Calculated properties

With rev-vdW-DF2 with HSE06 band edges, we obtain for a Cd-for-Zn substitution in ordered Mg0.5Zn0.5Se (space group P-4m2) (an ordered alloy, with the pure elements as reservoirs) (remark: not checked against measurements) a formation energy with Fermi level in mid gap of 0.30 eV and a most stable charge with Fermi level in mid gap of 0.00 e.
Calculations on interstitial Li in 3R-MoS2 (with the pure elements as reservoirs) with rev-vdW-DF2 with HSE06 band edges (remark: a lower state may be missing; not checked against measurements) yield a formation energy with Fermi level in mid gap of -1.12 eV and a most stable charge with Fermi level in mid gap of 1 e.
With hybrid DFT (HSE06), we obtain for a B-for-Bi substitution in rhombohedral Bi2Se3 (space group R-3m) (with the pure elements as reservoirs) (remark: not checked against measurements) a formation energy with Fermi level in mid gap of 1.43 eV, a most stable charge with Fermi level in mid gap of 0.00 e and a formation energy with Fermi level at valence band top (charge 0) of 1.43 eV.
Calculations on a Sn-for-Al substitution in ordered In0.25Al0.75P (space group P-43m) (an ordered alloy, with the pure elements as reservoirs) with rev-vdW-DF2 with HSE06 band edges (remark: not checked against measurements) yield a formation energy with Fermi level in mid gap of 1.48 eV and a most stable charge with Fermi level in mid gap of 1 e.
Calculations on interstitial Au in ordered PbZr0.5Ti0.5O3 (space group R3m) (with the pure elements as reservoirs) with r2SCAN with HSE06 band edges (remark: a lower state may be missing; not checked against measurements) yield a formation energy with Fermi level in mid gap of 3.82 eV and a most stable charge with Fermi level in mid gap of 1 e.
With hybrid DFT (HSE06), we obtain for interstitial Cu in Bi3SbTe6 (space group R-3m) (an ordered alloy, with the pure elements as reservoirs) (remark: a lower state may be missing; not checked against measurements) a formation energy with Fermi level in mid gap of 0.22 eV, a most stable charge with Fermi level in mid gap of 1 e and a formation energy with Fermi level at valence band top (charge +1) of -0.14 eV.
Calculations on a Ba-for-Ga substitution in ordered Ga0.25Al0.75P (space group P-43m) (an ordered alloy, with the pure elements as reservoirs) with hybrid DFT (HSE06) (remark: not checked against measurements) yield a formation energy with Fermi level in mid gap of 2.19 eV, a most stable charge with Fermi level in mid gap of -1 e, a formation energy with Fermi level at valence band top (charge +1) of 1.97 eV, a formation energy with Fermi level at valence band top (charge 0) of 2.40 eV and a formation energy with Fermi level at valence band top (charge -1) of 3.35 eV.
Calculations on a Cr-for-Si substitution in CN4Si2 (space group Aea2) (with the pure elements as reservoirs) with hybrid DFT (HSE06) (remark: a hybrid suits this metal reservoir poorly; not checked against measurements) yield a formation energy with Fermi level in mid gap of 2.72 eV, a most stable charge with Fermi level in mid gap of -1 e, a formation energy with Fermi level at valence band top (charge +1) of 2.38 eV, a formation energy with Fermi level at valence band top (charge 0) of 3.01 eV, a formation energy with Fermi level at valence band top (charge -1) of 5.61 eV and a formation energy with Fermi level at valence band top (charge -2) of 9.86 eV.
Calculations on an Ag-for-Ga substitution in ordered Ga0.875Al0.125As (space group F-43m) (an ordered alloy, on the 24g site with 4 As neighbours at a mean 2.46 Å, with the pure elements as reservoirs) with r2SCAN with HSE06 band edges (remark: not checked against measurements) yield a formation energy with Fermi level in mid gap of 2.34 eV and a most stable charge with Fermi level in mid gap of -2 e.
Calculations on interstitial Ar in tetragonal perovskite O3PbTi (with the pure elements as reservoirs) with r2SCAN with HSE06 band edges (remark: a lower state may be missing; the guest may have taken a host atom's site; not checked against measurements) yield a formation energy with Fermi level in mid gap of 5.22 eV and a most stable charge with Fermi level in mid gap of 0.00 e.
With r2SCAN with HSE06 band edges, we obtain for Ba on Al's site in MgAl2O4 spinel (space group Fd-3m) (with the pure elements as reservoirs) (remark: not converged with the cell's size; not checked against measurements) a formation energy with Fermi level in mid gap of 7.19 eV and a most stable charge with Fermi level in mid gap of -1 e.
With r2SCAN+rVV10 with HSE06 band edges, we obtain for a Se-for-Te substitution in ordered Mg0.75Cd0.25Te (space group P-43m) (an ordered alloy, with the pure elements as reservoirs) (remark: not checked against measurements) a formation energy with Fermi level in mid gap of -0.62 eV and a most stable charge with Fermi level in mid gap of 0.00 e.
With r2SCAN with HSE06 band edges, we obtain for a Ru-for-Zn substitution in ordered Mg0.125Zn0.875Se (space group F-43m) (an ordered alloy, on the 4b site with 4 Se neighbours at a mean 2.47 Å, with the pure elements as reservoirs) (remark: not checked against measurements) a formation energy with Fermi level in mid gap of 3.31 eV and a most stable charge with Fermi level in mid gap of 0.00 e.
Calculations on interstitial Co in ordered GeSe0.75S0.25 (space group P-1) (an ordered alloy, with the pure elements as reservoirs) with rev-vdW-DF2 with HSE06 band edges (remark: a lower state may be missing; not checked against measurements) yield a formation energy with Fermi level in mid gap of 0.78 eV and a most stable charge with Fermi level in mid gap of -1 e.
Calculations on interstitial Ni in rhombohedral Bi2Te3 (space group R-3m) (with the pure elements as reservoirs) with r2SCAN+rVV10 with HSE06 band edges (remark: a lower state may be missing; not checked against measurements) yield a formation energy with Fermi level in mid gap of 0.89 eV and a most stable charge with Fermi level in mid gap of 1 e.
With r2SCAN with HSE06 band edges, we obtain for a Si-for-La substitution in rhombohedral AlLaO3 (space group R-3c) (with the pure elements as reservoirs) (remark: not checked against measurements) a formation energy with Fermi level in mid gap of 6.16 eV and a most stable charge with Fermi level in mid gap of 1 e.
With rev-vdW-DF2 with HSE06 band edges, we obtain for interstitial Cr in CaF2 (space group Fm-3m) (with the pure elements as reservoirs) (remark: a lower state may be missing; an unsure finite-size correction; not checked against measurements) a formation energy with Fermi level in mid gap of 2.97 eV and a most stable charge with Fermi level in mid gap of 2 e.
Calculations on a K-for-Ga substitution in zinc-blende GaSb (space group F-43m) (with the pure elements as reservoirs) with hybrid DFT (HSE06) (remark: an unsure finite-size correction; not converged with the cell's size; not checked against measurements) yield a formation energy with Fermi level in mid gap of 2.59 eV, a most stable charge with Fermi level in mid gap of -2 e, a formation energy with Fermi level at valence band top (charge 0) of 2.77 eV and a formation energy with Fermi level at valence band top (charge -2) of 3.47 eV.
With rev-vdW-DF2 with HSE06 band edges, we obtain for an Au-for-Mo substitution in molybdite (MoO3) (with the pure elements as reservoirs) (remark: not checked against measurements) a formation energy with Fermi level in mid gap of 10.22 eV and a most stable charge with Fermi level in mid gap of 0.00 e.
Calculations on a Cu-for-Zn substitution in ordered Mg0.25Zn0.75Se (space group P-43m) (an ordered alloy, with the pure elements as reservoirs) with r2SCAN with HSE06 band edges (remark: not checked against measurements) yield a formation energy with Fermi level in mid gap of 1.64 eV and a most stable charge with Fermi level in mid gap of -1 e.
Calculations on a Mg-for-Al substitution in luzonite Ga0.75Al0.25As (space group P-43m) (an ordered alloy, with the pure elements as reservoirs) with rev-vdW-DF2 with HSE06 band edges (remark: not checked against measurements) yield a formation energy with Fermi level in mid gap of 0.36 eV and a most stable charge with Fermi level in mid gap of -1 e.
Calculations on a Ga-for-Ta substitution in ferroelectric Bi2O9SrTa2 (with the pure elements as reservoirs) with hybrid DFT (HSE06) (remark: a hybrid suits this metal reservoir poorly; not checked against measurements) yield a formation energy with Fermi level in mid gap of 6.14 eV, a most stable charge with Fermi level in mid gap of -2 e, a formation energy with Fermi level at valence band top (charge +2) of 6.14 eV, a formation energy with Fermi level at valence band top (charge +1) of 6.75 eV, a formation energy with Fermi level at valence band top (charge 0) of 7.79 eV and a formation energy with Fermi level at valence band top (charge -2) of 9.89 eV.
With rev-vdW-DF2 with HSE06 band edges, we obtain for a Ba-for-B substitution in cubic BN (with the pure elements as reservoirs) (remark: not converged with the cell's size; not checked against measurements) a formation energy with Fermi level in mid gap of 18.60 eV and a most stable charge with Fermi level in mid gap of -1 e.
Calculations on Li on Ga's site in Ga3AlP4 (space group P-43m) (an ordered alloy, with the pure elements as reservoirs) with hybrid DFT (HSE06) (remark: not checked against measurements) yield a formation energy with Fermi level in mid gap of 1.32 eV, a most stable charge with Fermi level in mid gap of -2 e, a formation energy with Fermi level at valence band top (charge 0) of 2.65 eV, a formation energy with Fermi level at valence band top (charge -1) of 2.93 eV and a formation energy with Fermi level at valence band top (charge -2) of 3.61 eV.